First-principles data

Task: estimate the r2SCAN result for Hf6AgC4S4 in P2/m, monoclinic.
Answer: ΔEf -1.25 eV atom⁻¹

Task: estimate the r2SCAN+U result for AcRuO3 in Pnma.
Answer: ρ_calc 9.41 g/cc and E_hull (compound itself excluded from the hull) 7 meV atom⁻¹

Q: What does the study of doping limits (r2SCAN, against HSE06's band edges) give for magnesium gold tin oxide (MgAu2SnO4) in P2/m, monoclinic?
A: The VBM-referenced Fermi energy at the hole-doping limit is -1.34 eV and the n-type pinning energy below the CBM is 1.05 eV.

Q: What does HSE06 give for magnesium indium gallium selenide (Mg5In4Ga4Se17) in I-4, tetragonal?
A: The calculated direct gap Eg^dir is 2.36 eV and the calculated fundamental gap including spin–orbit effects is 2.24 eV.

Q: What does HSE06 give for barium terbium oxide (Ba3Tb2O6) in P42/mnm, tetragonal (remark: 4f levels left out)?
A: The calculated direct gap Eg^dir is 4.11 eV.

Q: What does r2SCAN give for scandium titanium germanide (Sc3Ti2Ge3) in P63/mcm, hexagonal?
A: The magnetic moment is 0.32 μB per atom.

Q: What does DD-r2SCANH with spin-orbit coupling give for LiCu5Mg3Zn4Al4Se16 in P1, triclinic?
A: The calculated energy gap is 1.94 eV.

Task: estimate the r2SCAN result for RbZrTi4NbSi10As2 in Pmmn, orthorhombic.
Answer: magnetic moment 0.00 μB per atom

Q: What does r2SCAN+D4 give for La3GeTe2 in P-3m1, trigonal?
A: The average volume per atom is 33.1 Å3/atom.

Q: What does r2SCAN give for the (201) intermetallic Zr3WRe5 surface in Cmcm, orthorhombic?
A: The surface energy per unit area is 3.12 J/m2.

Task: estimate the PBEsol result for magnesium titanium nitride (MgTiN2) in R-3m, rhombohedral.
Answer: bulk modulus 213 GPa

Task: estimate the r2SCAN result for Zn24Se6S17 in I-4m2.
Answer: calculated energy gap 1.93 eV

Task: estimate the r2SCAN result for InAlF6 in R-3.
Answer: ΔEf -3.34 eV atom⁻¹

Q: What does r2SCAN give for the (113) facet of actinium copper telluride (Ac4Cu2Te3) in C2/m, monoclinic?
A: The surface energy per unit area is 0.58 J/m2.

Q: What does r2SCAN give for Sr4GeP4 in P-43n, cubic?
A: The ρ_calc is 3.69 g/cc, the E_hull (compound itself excluded from the hull) is -35 meV atom⁻¹ and the cohesive energy is 3.89 eV atom⁻¹.

Q: What does r2SCAN give for TlSr2ScV2O10 in P-1?
A: The ρ_calc is 4.92 g/cc, the E_hull (compound itself excluded from the hull) is 15 meV atom⁻¹ and the cohesive energy is 5.76 eV atom⁻¹.

Q: What does r2SCAN give for the (210) B2 HfCo surface?
A: The vacuum work function is 3.84 eV.

Q: What does r2SCAN give for the (11-20) intermetallic TiRu2OsAl2 surface in P-3m1, trigonal (remark: on (11−20), next to Os, Ru and Ti)?
A: The DFT-r2SCAN energy of side-by-side N2 dissociation products is -2.74 eV.

Task: estimate the r2SCAN result for Ta3Hg in P4/nmm.
Answer: magnetic moment 0.00 μB per atom

Task: estimate the r2SCANh result for MgBe2Zn2Po5 in C2.
Answer: average volume per atom 29.7 Å3/atom

Q: What does HSE06 give for ilmenite-type ZnGeO3 in R-3?
A: The calculated direct gap Eg^dir is 4.64 eV, the calculated fundamental gap including spin–orbit effects is 4.45 eV, the ρ_calc is 6.25 g/cc and the E_hull (compound itself excluded from the hull) is 37 meV atom⁻¹.

Q: What does HSE06 give for RuSO4 in Cmcm?
A: The calculated energy gap is 2.80 eV.

Q: What does r2SCAN+rVV10 give for intermetallic Hf3Ti3Ru8Sn2 in Pm-3m, cubic?
A: The magnetic moment is 0.00 μB per atom.

Task: estimate the r2SCAN result for intermetallic ErIr2Al3 in P6/mmm, hexagonal.
Answer: ΔEf -0.97 eV atom⁻¹